Computed values

compound, space group, case, theory, remark, result
HfZr2TiN4, Pmm2, "neutral Zr vacancy (site 2 of 2), 32-atom cell", r²SCAN, -, electronic density of states near the Fermi level (within about 0.4 eV) 0.341 states/eV per atom
Al3Ga2InN6, #8, "neutral vacancy on the aluminum sublattice (site 3 of 3), 36-atom cell", GGA-PBE, -, "avg. 1NN radial relaxation around the defect (+ outward, − inward) 0.296 Å; maximum atomic displacement in the host lattice 0.305 Å"
Sb4Se3Te3, #6, "chlorine substitutional on selenium (site 1 of 3), 16.7% Cl", PBE+D3(BJ), -, computed energy gap between occupied and unoccupied states 0.000 eV
BrInPSn, #160, "neutral vacancy on the phosphorus sublattice, 28-atom cell", GGA-PBEsol, -, electronic density of states near the Fermi level (within about 0.4 eV) 0.315 states/eV per atom
GeSbScTe4, #160, "magnesium substitutional on antimony, 1 in 4", MACE-MPA-0 (machine-learned potential), doubtful: it includes the strain energy of another functional's geometry, substitutional energy -1.75 eV
HfNTi, #65, -, RPBE, -, electronic density of states near the Fermi level (within about 0.2 eV) 0.449 states/eV per atom
Al2AsP, #160, "neutral vacancy on the aluminum sublattice (next to 1 As and 3 P), 28-atom cell, from the pure elements", SevenNet-l3i5 (machine-learned potential), -, E_f 3.21 eV
(010)-oriented O4SiSn surface, #14, 9.1 Å film, GGA-PBEsol, -, E_vac − E_VBM 7.81 eV
HfZrN2Cl2, -, "Ti substituting for Zr in a sheet, 1 in 4", GGA-PBEsol, -, cell parameter a 3.543 Å; height difference Δz between the highest and lowest atoms 6.159 Å; mean distance between the dopant and its 4 nearest neighbours 1.990 Å; relative variation of the area per atom -1.501 %
Hf3ZrO8, I-42m, "neutral O vacancy (next to 1 Hf and 1 Zr), 24-atom cell", GGA-PBEsol, -, "avg. 1NN radial relaxation around the defect (+ outward, − inward) -0.063 Å; maximum atomic displacement in the host lattice 0.141 Å"
kotulskite (PdTe), P63/mmc, "neutral Pd interstitial, 32-atom cell, Pd-rich", MACE-MPA-0 (machine-learned potential), -, E_f 0.23 eV
Al5InP6, #156, "neutral vacancy on the aluminum sublattice (site 1 of 5), 48-atom cell, from the pure elements", MACE-MPA-0 (machine-learned potential), -, E_f 3.74 eV
niobium dioxide, -, "sheet, under +1% of biaxial strain in its plane", GGA-PBE, -, work function φ 7.01 eV
Ga3GeTa12, #202, -, LDA, -, electronic density of states near the Fermi level (within about 0.4 eV) 1.151 states/eV per atom
ScAlN2, -, "(110) film, about 8 Å thick ({100} on the underlying cubic axes), with Ga for the outermost Sc", HSEsol, -, E_vac − E_VBM 5.52 eV
hafnium carbide, -, "(001) film, about 12 Å thick, with Zr for the outermost Hf", GGA-PBE, -, average nearest-neighbor distance 2.291 Å; height difference Δz between the highest and lowest atoms 9.330 Å; nearest-neighbour separation between a substitutional atom and the host film 2.254 Å